Computed values

In1 Pd3 (Immm, #71) / PET-MAD-S 1.6 (machine-learned potential) / volume per atom: 16.0 A^3/atom
Au1 Cl1 (I4_1/amd, #141), -1.5% biaxial strain in the (001) plane / PBEsol / volume per atom: 24.2 A^3/atom
Ag1 O2 Sb1 (C2/c, #15) / MACE-MPA-0 (machine-learned potential) (remark: doubtful: it relaxed to a cell whose proportions differ from the given one's by over 8%; without LO-TO splitting) / highest phonon wavenumber at q = 0 (without LO–TO splitting): 589 cm-1
Nb2 Pt1 Ti1 (P4_2/mmc, #131) / rSCAN (remark: doubtful: it includes the strain energy of another functional's geometry) / heat of formation: -0.55 eV atom⁻¹